DFT results

| Formula | Symmetry | Case | Theory | Remark | Result |
|---|---|---|---|---|---|
| InGaZnO₄ in the amorphous phase | - | Ga atom (bonded to 4 O; 3.00 Å from the defect) at an O vacancy holding one H (charge +1; as H on metal; the missing O was bonded to 2 Ga and 1 Zn; nearest metals Ga at 1.9 Å, Zn at 2.4 Å, Ga at 2.9 Å, Ga at 3.0 Å and In at 3.5 Å) | r²SCAN | not checked against measurements; a learned potential made the glass; without the cell's charged background, about 0.2 eV higher per unit of positive charge; with the core hole its sign may differ | initial-state Ga 1s core-level binding energy shift relative to the Ga average in the defect-free film 0.18 eV; initial-state Ga 1s core-level binding energy shift relative to the same atom in the defect-free structure 0.17 eV |
| Ru(0001) with 1.0 O per nm² on its terrace | - | etch step *Ru + *O → RuO(g) (the Ru is an adatom, and takes O from the terrace), 1.01 nm² cell | RPBE//r2SCAN+rVV10 | not checked against measurements; its electronic state is in doubt | reaction barrier 0.31 eV; activation energy of the reverse reaction, measured from the adsorbed products 0.11 eV |
| the gas-phase dissociation Ru(allyl)(CO)⁻ → Ru(CO) + allyl⁻ | - | - | ωB97M-V//ωB97X-D3(BJ) | not checked against measurements; unsure, as CCSD(T) disagrees; a ground state's spin is unsure | energy change on dissociation at 0 K 3.19 eV |
| Pb₂ZrTiO₆ | R3m | Cr_Zr | HSE06 | a charge may not be stable; this method missed its lab check on levels | E_ZPL (electron capture, initial charge 0) 2.97 eV; relaxation energy for electron capture in charge state 0 1.29 eV; mean phonon energy of the q → q − 1 electron-capture transition with q = 0 74 meV; classical electron capture barrier ΔEb (initial charge 0) 0.55 eV; peak emission energy Eem for electron capture at charge 0 (if radiative) 1.68 eV; PL FWHM (300 K, electron capture, initial charge 0) 0.77 eV |